DFT results

r2SCAN run on InGaZnO4 [P2/m], interstitial B, with its cations ordered, in the lowest form on its migration path (remark: a rival form or path lies close; not checked against measurements) finished: relaxation volume for q = +3, EF at the VBM = 19.8 Å3, relaxation volume ΔV_rel of the +3 charge state, Fermi energy at the conduction band edge = 29.3 Å3
LAK on r2SCAN geometries run on amorphous In-Ga oxide (In:Ga = 1:2), Ga atom (bonded to 5 O; 3.85 Å from the defect) at an O vacancy holding one H (charge +1; as H on metal; the missing O was bonded to 1 In and 2 Ga; nearest metals Ga at 1.9 Å, Ga at 2.0 Å, In at 2.3 Å, In at 3.3 Å and Ga at 3.5 Å) (remark: such values missed their lab check; a learned potential made the glass) finished: ⁷¹Ga quadrupolar coupling constant C_Q = 12.1 MHz
r2SCAN run on tetragonal tungsten disilicide [I4/mmm, tetragonal], C11b crystal, pulled along [100], hydrostatic confining pressure held at 4 GPa, other stresses relaxed, stress and strain exclude the hydrostatic preload (remark: not checked against measurements; in r2SCAN an instability sets in before the peak) finished: ideal strength in tension (first peak of the true stress vs. strain curve) = 42.2 GPa, ε_eng at peak tensile stress = 15 %
r2SCAN run on α-quartz silica [P3_221, trigonal], P_O, total spin moment of 1 μB in the +2 charge state and 2 μB in the +1 charge state, with a metastable structure in the +2 charge state (remark: it has rearranged away from the named sites; the spin is unsure; a lower electronic state was found; one vibration describes it poorly; from an extrapolated curve; such barriers missed their lab check, and real ones can be far lower) finished: activation barrier for capture of an electron at charge +2, Marcus model = 1.23 eV, Marcus hole-capture barrier, q = +1 = 0.34 eV
r2SCAN with semicore states run on amorphous gallium zinc oxide with an atomic Ga:Zn ratio of 1:2, O atom (bonded to 1 Ga and 2 Zn at 1.86 to 1.93 Å), defect-free quenched configuration #2 (remark: such values missed their lab check; a learned potential made the glass) finished: NQCC C_Q for ¹⁷O = 3.77 MHz
rev-vdW-DF2//r2SCAN+rVV10 run on MeCHO adsorbed on Si(100)-(2×1), with one OH and one H on each dimer, and every OH on the same side of the row, coverage 0.85 per nm², reacted: its O on 1 Si, 1 of its C on 1 Si, inserted into a surface bond, and in the surface 1 Si-Si bond opened (remark: not checked against measurements; other products may be lower) finished: reactive adsorption energy from the gas (negative if exothermic) = -1.61 eV
HSE06 run on O vacancy near the interface of amorphous Al2O3 on bixbyite In2O3(001), 4.7 Å into the bixbyite In2O3 from interface 1, at a site bonded to 4 In (remark: one site in one model; this method missed its lab check) finished: (+2/+1) charge-transition level measured from the valence-band top of bixbyite In2O3 = 2.60 eV, transition level below conduction band of bixbyite In2O3 (+2/+1) = 0.01 eV, E(+2/+1) − EV, with EV of amorphous Al2O3 = 2.72 eV, energy from the +2/+1 transition level up to the amorphous Al2O3 CBM = 2.72 eV
LAK + Landauer transport run on C at the symmetric tilt GB in hcp Ru with boundary plane (10-11) and tilt axis [1-210], interstitial segregant, 7.6 atoms/nm² of boundary (remark: the same calculation in r2SCAN missed its lab check on pure metals' clean boundaries; the solute changed the boundary's structure; may not be converged) finished: excess specific resistance relative to the clean boundary = 0.383 fΩ m², area-normalized resistance = 0.671 fΩ m², average reflection probability R = 52.2 %, area-normalised Landauer conductance, G/A = 0.7776 ×10¹⁵ S/m²
PBEsol ΔSCF on r2SCAN+rVV10 geometries run on bare monoclinic HfO2(-111), Ti atom (bonded to 4 Cl, and to O of the surface) of intact adsorbed TiCl4, coverage 0.76 per nm² (remark: its lab check passed, but had no case like this; its calibration, in a metal, may not carry over; less sure, as electrons probably drifted into a level that the hole pulls down; less sure for a transition metal in a compound) finished: Ti 2p3/2 BE (vs. E_vac of the adsorbate-free surface, one-point calibration to experiment) = 462.98 eV
optB88-vdW//PBE0-D3(BJ) run on gas-phase reaction SiCl3OC(CH3)(CHC(CH3)(O)) → SiCl3OC(CH3)(CHC(CH2)(O)) + H (remark: not checked against measurements) finished: enthalpy of reaction at 298 K = 368.8 kJ/mol
HSE06 run on zinc oxide, Ir_Zn (remark: spin-orbit coupling matters here, and is left out; less sure for a partly filled d or f shell; the host's gap may be too narrow) finished: transition level ε(2+/3+) measured from the VBM = 0.73 eV, transition level ε(2+/3+) measured down from the CBM = 1.81 eV, transition level ε(+/2+) measured from the VBM = 1.53 eV, transition level ε(+/2+) measured down from the CBM = 1.01 eV, transition level ε(0/+) measured from the VBM = 2.30 eV, transition level ε(0/+) measured down from the CBM = 0.25 eV
PBEsol (partly with r2SCAN force constants) + T-matrix and Boltzmann transport run on C [Fd-3m], Br on C's site, charge +1, no free-carrier scattering, 1e20 defects/cm³ (remark: the same calculation in r2SCAN missed its lab check on dopants that give free carriers; from a small supercell, whose images affect the defect strongly; the force constants are rough) finished: relative decrease in lattice thermal conductivity κL at room temperature = 81 %, extra thermal resistivity at room temperature = 1.9 m K/kW
r2SCAN+rVV10 run on substitutional V on the Nb site at the 180° (11-20) domain wall of LiNbO3 (R3c), Y wall, defect charged 0, at (0, 0, 0) of the rhombohedral cell of the unpolarized parent, 82 Å² of wall for each defect (remark: not checked against measurements) finished: activation energy for the domain wall to step through the defect (easier direction) = 0.325 eV, activation energy for the domain wall to step through the defect (harder direction) = 0.325 eV, overall DW propagation barrier across the defect site (easier direction) = 0.449 eV, Ea for domain-wall motion past the defect (overall, hard direction) = 0.449 eV, domain-wall propagation barrier in the absence of the defect, at equal wall area = 0.212 eV
harmonic transition-state theory on optB88-vdW//rev-vdW-DF2 run on elementary step MoO(OH)* + * → MoO* + OH* on Mo(321) (remark: the same calculation in rev-vdW-DF2 missed its lab check on barriers) finished: log10 of the forward rate constant in s⁻¹ at 200 °C = 7.0, log10 of the forward rate constant in s⁻¹ at 300 °C = 8.0, log10 of the forward rate constant in s⁻¹ at 400 °C = 8.7, log10 of the backward rate constant in site⁻¹ s⁻¹ at 300 °C and unit coverages = 3.6
r2SCAN+rVV10 run on clean (110)-oriented NiAl surface, surface Ni atom (bonded to 6 Al and 4 Ni, and to Al of the adsorbate; 0.2 Å below the adsorbate-free surface's top heavy atom; one of 2 alike) beside intact adsorbed AlEt3, coverage 1.08 × 10¹⁴ cm⁻² finished: shortest Ni–Al bond length = 2.37 angstrom, d_max(Ni–Al) = 2.54 angstrom, shortest Ni–Ni bond = 2.71 angstrom, largest bonded Ni–Ni distance = 2.94 angstrom, surface–adsorbate Ni–Al bond length = 2.69 angstrom
r2SCAN run on amorphous indium zinc oxide with an atomic In:Zn ratio of 1:5, O atom (bonded to 4 Zn; 2.95 Å from the defect) at an O vacancy holding one H (charge +1; as H on metal; the missing O was bonded to 4 Zn; nearest metals Zn at 2.0 Å, Zn at 2.1 Å, Zn at 2.2 Å, Zn at 2.6 Å and Zn at 3.6 Å) (remark: not checked against measurements; a learned potential made the glass; includes a lasting rearrangement of the glass; without the cell's charged background, about 0.2 eV higher per unit of positive charge; with the core hole its sign may differ) finished: initial-state ΔBE(O 1s) vs. the O mean in the defect-free film = 0.28 eV, defect-induced initial-state shift in the O 1s binding energy of the same atom = 0.21 eV
HSE06 run on HfO2 (Pca2₁) doped with C at 6.25% of the cation sublattice, σ = 0, single SQS configuration, Hf30C2O64 (remark: not checked against measurements) finished: theoretical energy band gap (counting any defect levels) = 5.7 eV
PBEsol ΔSCF on r2SCAN geometries run on α-alumina [R-3c, rhombohedral], (F_O–N_O) defect complex, charge 0, atom: N with 4 Al at 1.83 to 1.88 Å, part of the defect (remark: such values missed their lab check) finished: N 1s BE shift referenced to the nitrogen-on-oxygen defect with charge -1 = 0.76 eV
harmonic transition-state theory on optB88-vdW//rev-vdW-DF2 run on SiH3SiH* ⟶ SiH3* + SiH* dissociation on the mixed Ru/Si-terminated (110) facet of RuSi (CsCl type) (remark: the same calculation in rev-vdW-DF2 missed its lab check on barriers) finished: log10 of the backward rate constant in site⁻¹ s⁻¹ at 300 °C and unit coverages = 7.9
ωB97M-V//r2SCAN+rVV10 run on a-Si3N4 with 4.3 F/nm² and 4.3 NH/nm², inhibitor layer of aniline (bound by aniline → C6H6N* + H*, opening a bond of the surface), cell footprint 1.16 nm² (remark: r2SCAN+rVV10 missed its lab check on layers' densities and losses; one patch of a glass that a learned potential made; the slab has a lower form; this layer may not form) finished: saturation packing density, limited by available sites or by a loss of over 0.8 eV in energy gain relative to the first molecule = 3.4 molecules per nm²
r2SCAN run on amorphous indium gallium oxide with an atomic In:Ga ratio of 3:1, O atom (bonded to 2 In and 1 Ga; 3.64 Å from the defect) at an O vacancy holding two H (charge 0; as two H on metals; the missing O was bonded to 3 In; nearest metals In at 1.9 Å, In at 2.1 Å, In at 2.1 Å, In at 3.7 Å and In at 3.7 Å) (remark: not checked against measurements; a learned potential made the glass; with the core hole its sign may differ) finished: initial-state ΔBE(O 1s) vs. the O mean in the defect-free film = -0.60 eV, defect-induced initial-state shift in the O 1s binding energy of the same atom = 0.07 eV
transition-state theory on ωB97M-V//r2SCAN+rVV10 run on hydroxylated ZrO2 (monoclinic) (001), 7.5 bridging OH/nm^2, reaction O-H* + O-HfCl3* → (O)2HfCl2* + HCl (later ligand exchange; following O-H* + HfCl4 → O-HfCl3* + HCl; the grafted Hf is bonded to two O and one OH of the surface), cell cross-section 1.07 nm² parallel to the surface (remark: r2SCAN+rVV10 missed its lab check on barriers; a lower path may exist; the products lie above the transition state; the saddle may be that of another motion) finished: log10 of the rate constant in s⁻¹ at 100 °C = -13.9, log10 of the rate constant in s⁻¹ at 200 °C = -8.0, log10 of the rate constant in s⁻¹ at 300 °C = -4.3, log10 of the rate constant in s⁻¹ at 400 °C = -1.6